Simulation summary

r²SCAN gives rhombohedral SrMgAg₂Au₄ in R-3m an avg. Bader charge (Sr) of 1.45 e, an avg. Bader charge (Mg) of 1.64 e, an avg. Bader charge (Ag) of 0.06 e and an avg. Bader charge (Au) of -0.80 e.

r²SCAN predicts that Mg3PdPt2 in Cmmm has an avg. Bader charge (Mg) of 1.61 e, an avg. Bader charge (Pd) of -1.28 e and an avg. Bader charge (Pt) of -1.78 e.

r2SCAN+rVV10 gives tetragonal LiAgCu₂Br₄ in I-42m an avg. Bader charge (Li) of 0.89 e, an avg. Bader charge (Ag) of 0.47 e, an avg. Bader charge (Cu) of 0.54 e and an avg. Bader charge (Br) of -0.61 e.

r²SCAN predicts that tetragonal Ta₂RhAu in P4/mmm has an avg. Bader charge (Ta) of 1.03 e, an avg. Bader charge (Rh) of -1.07 e and an avg. Bader charge (Au) of -1.00 e.

r²SCAN gives Ca2Mg6Sn3 in P-62m an avg. Bader charge (Ca) of 1.41 e, an avg. Bader charge (Mg) of 1.23 e and an avg. Bader charge (Sn) of -2.98 e.

r²SCAN gives tetragonal SrCuAg in I-4m2 an avg. Bader charge (Sr) of 1.38 e, an avg. Bader charge (Cu) of -0.57 e and an avg. Bader charge (Ag) of -0.81 e.

r²SCAN predicts that Rb2Pa(IO3)6 in R-3 has an avg. Bader charge (Rb) of 0.91 e, an avg. Bader charge (Pa) of 2.78 e, an avg. Bader charge (I) of 2.70 e and an avg. Bader charge (O) of -1.15 e.

r2SCAN+U gives K2Cu(CO3)2 in Fdd2 an avg. Bader charge (K) of 0.88 e, an avg. Bader charge (Cu) of 1.23 e, an avg. Bader charge (C) of 2.35 e and an avg. Bader charge (O) of -1.28 e.

r2SCAN+rVV10 gives Y4BiSbSe2 in P2/m an avg. Bader charge (Y) of 1.71 e, an avg. Bader charge (Bi) of -1.73 e, an avg. Bader charge (Sb) of -1.85 e and an avg. Bader charge (Se) of -1.62 e.

r²SCAN gives triclinic Ag₄Au₂In₃ in P-1 an avg. Bader charge (Ag) of -0.08 e, an avg. Bader charge (Au) of -0.61 e and an avg. Bader charge (In) of 0.51 e.

r2SCAN+U predicts that TlCuFeF6 in C2 has an avg. Bader charge (Tl) of 0.94 e, an avg. Bader charge (Cu) of 1.44 e, an avg. Bader charge (Fe) of 2.13 e and an avg. Bader charge (F) of -0.75 e.

r2SCAN+rVV10 gives C6H7BrN2O3Pb in P21/c an avg. Bader charge (Pb) of 1.41 e, an avg. Bader charge (C) of 0.66 e, an avg. Bader charge (O) of -1.26 e, an avg. Bader charge (N) of -1.31 e, an avg. Bader charge (H) of 0.24 e and an avg. Bader charge (Br) of -0.67 e.

r²SCAN predicts that trigonal K₃Ag₂PdF₉ in P-3m1 has an avg. Bader charge (K) of 0.91 e, an avg. Bader charge (Ag) of 1.02 e, an avg. Bader charge (Pd) of 1.58 e and an avg. Bader charge (F) of -0.71 e.

r2SCAN+rVV10 predicts that monoclinic K₃Hg₂PaSe₆ in C2/m has an avg. Bader charge (K) of 0.80 e, an avg. Bader charge (Hg) of 0.43 e, an avg. Bader charge (Pa) of 2.19 e and an avg. Bader charge (Se) of -0.91 e.

r²SCAN gives tetragonal Rb₂PtH₄ in P4₂/mnm an avg. Bader charge (Rb) of 0.82 e, an avg. Bader charge (Pt) of -0.24 e and an avg. Bader charge (H) of -0.35 e.

r²SCAN gives orthorhombic CaIrGe₂ in Immm an avg. Bader charge (Ca) of 1.40 e, an avg. Bader charge (Ir) of -1.26 e and an avg. Bader charge (Ge) of -0.07 e.